PBE0 run on rutile PdF2 [P42/mnm] finished: net spin moment = 0.00 Bohr magnetons per atom
DFT (r2SCAN) run on La₂MnSiN₄ [No. 82] finished: net spin moment = 0.00 Bohr magnetons per atom
DFT (r2SCAN) run on Ba₂Cu₃O₅ [No. 189] finished: net spin moment = 0.00 Bohr magnetons per atom
DFT (r2SCAN) run on AlGe₂O₅(OH) [No. 62] finished: net spin moment = 0.00 Bohr magnetons per atom
DFT (r2SCAN) run on Sc₃Au₄Zn₂ [No. 38] finished: net spin moment = 0.00 Bohr magnetons per atom
DFT (r2SCAN) run on Cs2Pb3S4 [R3] finished: net spin moment = 0.00 Bohr magnetons per atom
DFT (r2SCAN) run on EuBi₂O₄Br [No. 123] finished: net spin moment = 0.00 Bohr magnetons per atom
r2SCAN+U run on LiFe₂O₃ [No. 2] finished: net spin moment = 0.00 Bohr magnetons per atom
DFT (r2SCAN) run on PbBeO₃ [No. 167] finished: net spin moment = 0.00 Bohr magnetons per atom
hybrid DFT (HSE06) run on NaBa₂LaSi₂O₈ [No. 164] finished: net spin moment = 0.00 Bohr magnetons per atom
DFT (r2SCAN) run on KCuSeF [No. 129] finished: net spin moment = 0.00 Bohr magnetons per atom
r2SCAN+U run on La₂FeVO₆ [No. 14] finished: net spin moment = 0.00 Bohr magnetons per atom
DFT (r2SCAN) run on LuOs₂In [No. 225] finished: net spin moment = 0.00 Bohr magnetons per atom
DFT (r2SCAN) run on ThPb [No. 38] finished: net spin moment = 0.00 Bohr magnetons per atom
DFT (r2SCAN) run on Ag₂SrSnTe₄ [No. 23] finished: net spin moment = 0.00 Bohr magnetons per atom
DFT-PBE run on Ca2Hf5O12 [P1] finished: net spin moment = 0.00 Bohr magnetons per atom
DFT (r2SCAN) run on LaGd2Au2In [P-3m1] finished: net spin moment = 0.00 Bohr magnetons per atom
r2SCAN+U+rVV10 run on Fe₂CrBr₆ [No. 14] finished: net spin moment = 0.00 Bohr magnetons per atom
r2SCAN+U run on NaNi₂SbO₆ [No. 12] finished: net spin moment = 0.00 Bohr magnetons per atom
DFT (r2SCAN) run on Cu2PdCl6 [P-31m] finished: net spin moment = 0.00 Bohr magnetons per atom
r2SCAN+rVV10 run on LiVBr3 [R32] finished: net spin moment = 0.00 Bohr magnetons per atom
DFT (r2SCAN) run on Li2NiFeO4 [P-1] finished: net spin moment = 0.00 Bohr magnetons per atom
r2SCAN+rVV10 run on osmium ditelluride (OsTe₂) [No. 58] finished: net spin moment = 0.00 Bohr magnetons per atom
HSEsol run on NaAlPoTe [I212121] finished: net spin moment = 0.00 Bohr magnetons per atom
r2SCAN+rVV10 run on tetradymite-type Hf₂PTe₂ finished: net spin moment = 0.00 Bohr magnetons per atom
DFT-PBE run on KCuTe [No. 139] finished: net spin moment = 0.00 Bohr magnetons per atom
DFT (r2SCAN) run on LiBaVO₄ [No. 173] finished: net spin moment = 0.00 Bohr magnetons per atom
DFT (r2SCAN) run on LiBe₂(BO₃)F₂ [No. 9] finished: net spin moment = 0.00 Bohr magnetons per atom
DFT (r2SCAN) run on LiAlSCl₂ [No. 9] finished: net spin moment = 0.00 Bohr magnetons per atom
DFT (r2SCAN) run on LaNi3Cu2 [P6/mmm] finished: net spin moment = 0.00 Bohr magnetons per atom
DFT (r2SCAN) run on VW₈Os [No. 139] finished: net spin moment = 0.00 Bohr magnetons per atom
r2SCAN+U run on Sr2MoO4 [Immm] finished: net spin moment = 0.00 Bohr magnetons per atom